Computed values

Q: What does LDA give for non-polar orthorhombic HfO2 (space group Pbcn) doped with 3.12 cat.% Cd and charge-balanced by oxygen vacancies on 1.56% of oxygen sites (zero stress, one Hf31CdO63 special quasirandom structure (SQS)) (remark: not checked against measurements)?
A: The relative energy (polar Pca2_1 phase = 0) is 137.3 meV per formula unit.

Q: What does HSE06 on r²SCAN+rVV10 geometries give for tetragonal (P42/nmc) Hf0.5Zr0.5O2:Zn with Zn at a cation-site fraction of 6.25% and compensating V_O at an O-site fraction of 3.12% (zero stress, one Hf15Zr15Zn2O62 special quasirandom structure (SQS)) (remark: the same calculation in r2SCAN+rVV10 missed its lab check)?
A: The relative energy (polar Pca2_1 phase = 0) is 7.6 meV per formula unit.

Q: What does HSE06 on r²SCAN+rVV10 geometries give for tetragonal (P42/nmc) HfO2 with Nb on 3.12% of the cation sites and N on 1.56% of the anion sites (stress-free, one quasi-random Hf31NbO63N cell) (remark: the same calculation in r2SCAN+rVV10 missed its lab check)?
A: The relative energy (polar Pca2_1 phase = 0) is 70.5 meV per formula unit.

Task: estimate the HSE06 on r²SCAN+rVV10 geometries result for Hf0.5Zr0.5O2 (monoclinic, P21/c) (zero stress, one Hf16Zr16O64 special quasirandom structure (SQS)) (remark: not checked against measurements).
Answer: relative energy (polar Pca2_1 phase = 0) -65.6 meV per formula unit

Q: What does r2SCAN give for tetragonal (P42/nmc) Hf0.5Zr0.5O2 with Mo on 12.5% of the cation sites and compensating vacancies on 6.25% of the cation sites (stress-free, one quasi-random Zr14Hf12Mo4O64 cell) (remark: the same calculation in r2SCAN+rVV10 missed its lab check; the tetragonal cell is distorted, and is tetragonal only on average)?
A: The relative energy (polar Pca2_1 phase = 0) is -20.5 meV per formula unit.

Q: What does r²SCAN+rVV10 give for antipolar o-ZrO2 (Pbca) with 6.25% Ca cation substitution compensated by 3.12% vacancies on the O sublattice (zero stress, one Zr30Ca2O62 special quasirandom structure (SQS)) (remark: not checked against measurements; the polar phase is strongly distorted)?
A: The relative energy (polar Pca2_1 phase = 0) is -13.7 meV per formula unit.

Task: estimate the HSE06 on r²SCAN+rVV10 geometries result for monoclinic (P21/c) HfO2 with Sm on 6.25% of the cation sites and compensating vacancies on 1.56% of the O sites (stress-free, one quasi-random Hf30Sm2O63 cell) (remark: not checked against measurements).
Answer: relative energy (polar Pca2_1 phase = 0) -56.7 meV per formula unit

Task: estimate the LDA result for antipolar orthorhombic (Pbca) ZrO2 with Sc on 6.25% of the cation sites and Nb on 6.25% of the cation sites (stress-free, one quasi-random Zr28Sc2Nb2O64 cell) (remark: not checked against measurements).
Answer: relative energy (polar Pca2_1 phase = 0) -11.5 meV per formula unit

Task: estimate the PBEsol result for antipolar orthorhombic (Pbca) HfO2 with Al on 6.25% of the cation sites and compensating vacancies on 1.56% of the O sites, with the dopants filling adjacent cation planes in turn, normal to the polar phase's b axis (unstrained Hf30Al2O63 supercell) (remark: not checked against measurements).
Answer: relative energy (polar Pca2_1 phase = 0) -3.2 meV per formula unit

Q: What does HSE06 on r²SCAN+rVV10 geometries give for non-polar orthorhombic (Pbcn) HfO2 with Ni on 6.25% of the cation sites and compensating vacancies on 3.12% of the O sites (stress-free, one quasi-random Hf30Ni2O62 cell) (remark: not checked against measurements)?
A: The relative energy (polar Pca2_1 phase = 0) is 31.9 meV per formula unit.

Q: What does r²SCAN+rVV10 give for vacancy-compensated antipolar Pbca-HfO2 (3.12 cation% Gd, 3.12 cation% Sc, 1.56% of O sites vacant) (zero stress, one Hf30GdScO63 special quasirandom structure (SQS)) (remark: not checked against measurements)?
A: The relative energy (polar Pca2_1 phase = 0) is -17.7 meV per formula unit.

Q: What does r²SCAN+rVV10 give for antipolar o-Hf0.5Zr0.5O2 (Pbca) with 6.25% Sr cation substitution compensated by 3.12% vacancies on the O sublattice (zero stress, one Hf15Zr15Sr2O62 special quasirandom structure (SQS)) (remark: not checked against measurements)?
A: The relative energy (polar Pca2_1 phase = 0) is -22.9 meV per formula unit.